First-principles data

formula	symmetry	case	method	remark	result
potassium manganese selenide (K2MnSe2)	Ibam	temperature: 300	HSE06	without scattering by spins	lattice thermal conductivity in its best direction at 300 K by the Boltzmann equation in HSE06 1.36 W/(m K); mean lattice thermal conductivity with one isotope of each element at 300 K by the Boltzmann equation in HSE06 0.99 W/(m K); lattice thermal conductivity along a at 300 K by the Boltzmann equation in HSE06 0.92 W/(m K); lattice thermal conductivity along b at 300 K by the Boltzmann equation in HSE06 0.68 W/(m K); lattice thermal conductivity along c at 300 K by the Boltzmann equation in HSE06 1.36 W/(m K)
Ba4PdO6	R-3c	temperature: 300	HSE06	-	lattice thermal conductivity in its best direction at 300 K by the Boltzmann equation in HSE06 3.08 W/(m K); mean lattice thermal conductivity with one isotope of each element at 300 K by the Boltzmann equation in HSE06 2.69 W/(m K); share of the heat-carrying phonons' scattering that is by four-phonon collisions at 300 K by the Boltzmann equation in HSE06 5.9 %; free path beyond which half of the heat is carried at 300 K by the Boltzmann equation in HSE06 17.1 nm; lattice thermal conductivity along a at 300 K by the Boltzmann equation in HSE06 2.48 W/(m K); lattice thermal conductivity along b at 300 K by the Boltzmann equation in HSE06 2.48 W/(m K)